With WC, we obtain for a neutral chromium interstitial in AgCrS4Ti [P2/m] (28-atom cell) (remark: doubtful: the moment doesn't fit the electron count, so bands are partly filled on this k-mesh) a net spin moment of the cell of 16.2 μB and a largest spin moment on one atom of 3.931 μB. With r2SCAN, we obtain for cadmium at the germanium position in thortveitite-type Ge2In2O7 (1 in 6) a net spin moment of the cell of 2 μB and a largest spin moment on one atom of 0.729 μB. Calculations on the neutral copper interstitial in BaF8Mo2 [Immm] (33-atom cell) with mBEEF (remark: not the ground state) yield a net spin moment of the cell of 19 μB and a largest spin moment on one atom of 3.238 μB. Calculations on Mo substituting for Se in trigonal Se [P3121] (5.56% Mo) with PBEsol+SOC (remark: doubtful: the moment doesn't fit the electron count, so bands are partly filled on this k-mesh) yield a net spin moment of the cell of 1.639 μB, a largest spin moment on one atom of 1.063 μB and a largest orbital moment on one atom, in size of 0.004 μB. With PBEsol, we obtain for zinc at the manganese position in F6MnNaRb2 [I4/mmm] (1 in 4) a net spin moment of the cell of 11 μB and a largest spin moment on one atom of 3.119 μB. With BLYP, we obtain for mercury at the aluminum position in AlCoF6 [R-3] (1 in 4) (remark: doubtful: the smearing may have much effect on the result) a net spin moment of the cell of 16.8 μB. Calculations on beryllium at the copper position in β-CCuNS [P63mc] (1 in 8) with optPBE-vdW (remark: doubtful: the moment doesn't fit the electron count, so bands are partly filled on this k-mesh) yield a net spin moment of the cell of 0.516 μB and a largest spin moment on one atom of 0.069 μB. Calculations on tin at the antimony position in Br6Li2RbSb [R-3] (1 in 4) with r2SCAN yield a net spin moment of the cell of 1 μB and a largest spin moment on one atom of 0.273 μB. With r2SCAN+rVV10, we obtain for calcium at the sodium position in Br4InK2Na [P2/m] (1 in 4) (remark: doubtful: the moment doesn't fit the electron count, so bands are partly filled on this k-mesh) a net spin moment of the cell of 0.667 μB and a largest spin moment on one atom of 0.048 μB. With HISS, we obtain for a neutral Sb vacancy in NpSbSe [P4/nmm] (24-atom cell) a net spin moment of the cell of 30.09 μB and a largest spin moment on one atom of 3.705 μB. Calculations on bismuth at the magnesium position (site 2 of 3) in Cd3Mg3SSe5 [Cm] (1 in 9) with PBEsol (remark: doubtful: the moment doesn't fit the electron count, so bands are partly filled on this k-mesh) yield a net spin moment of the cell of 0.750 μB and a largest spin moment on one atom of 0.217 μB. With r2SCAN, we obtain for sodium at the iron position in Co2FeGa [Fm-3m] (1 in 8) a net spin moment of the cell of 37.36 μB and a largest spin moment on one atom of 2.974 μB. With PBEsol, we obtain for gallium at the manganese position in CrF5Mn [C2/c] (1 in 4) a net spin moment of the cell of 28 μB and a largest spin moment on one atom of 4.204 μB. With PBEsol, we obtain for scandium at the magnesium position in chalcopyrite MgP2Si (1 in 16) (remark: doubtful: the moment doesn't fit the electron count, so bands are partly filled on this k-mesh) a net spin moment of the cell of 0.750 μB and a largest spin moment on one atom of 0.271 μB. Calculations on chlorine at the oxygen position in FeO4V [I-4m2] (1 in 16) with PBE0-1/3 yield a net spin moment of the cell of 1 μB and a largest spin moment on one atom of 4.189 μB. Calculations on Ge substituting for As (site 4 of 7) in In6Al2As7Sb [P3m1] (14.3% Ge) with optB88-vdW (remark: doubtful) yield a net spin moment of the cell of 0.007 μB and a largest spin moment on one atom of 0.004 μB. With r2SCAN, we obtain for a neutral Ru-on-Cr antisite in CrRuFeGe [R3m] (32-atom cell) (remark: doubtful: the moment doesn't fit the electron count, so bands are partly filled on this k-mesh) a net spin moment of the cell of 2.222 μB and a largest spin moment on one atom of 2.421 μB. With PBEsol, we obtain for gallium at the titanium position in Ba3HfO9Ti2 [P-3m1] (1 in 6) (remark: doubtful) a net spin moment of the cell of 0.988 μB. With r2SCAN, we obtain for a neutral Hf vacancy in HfTiO4 [P21] (24-atom cell) a net spin moment of the cell of 2 μB and a largest spin moment on one atom of 0.713 μB. With PBEsol, we obtain for copper at the zinc position in a sheet of S2SnZn (1 in 8) a net spin moment of the cell of 1 μB and a largest spin moment on one atom of 0.197 μB. Calculations on a neutral gold vacancy in AuBaGdSe3 [Cmcm] (36-atom cell) with optPBE-vdW (remark: doubtful) yield a net spin moment of the cell of 41.25 μB and a largest spin moment on one atom of 6.728 μB. Calculations on a neutral arsenic vacancy in Al3As2GaP2 [Amm2] (32-atom cell) with PBEsol (remark: doubtful) yield a net spin moment of the cell of 0.442 μB and a largest spin moment on one atom of 0.027 μB. With r2SCAN+rVV10, we obtain for sodium at the titanium position in Ruddlesden-Popper O4Sr2Ti (1 in 5) a net spin moment of the cell of 3 μB and a largest spin moment on one atom of 0.722 μB. With MGGAC, we obtain for carbon at the oxygen position (site 1 of 2) in Mg2O4Si [P-3m1] (1 in 24) a net spin moment of the cell of 2.004 μB and a largest spin moment on one atom of 0.827 μB.